Calculations on a defect pair of yttrium on the zirconium site and an oxygen vacancy in monoclinic zirconium(IV) oxide [P21/c] (charge 0, spin 1/2, on the O site with 3 Zr at a mean 2.09 Å, about C1 symmetry, nucleus: Zr with 6 O at 2.04 to 2.26 Å, with the most spin) with r²SCAN on HSE06 geometries (remark: hardly checked against measurements for such a metal; the orbital term is left out, and may be large; the isotropic part lacks core polarization; in a test radical the isotropic part was over 25% off the all-electron value) yield an axial ⁹¹Zr hyperfine coupling b (A∥ = a + 2b) of -14.7 MHz.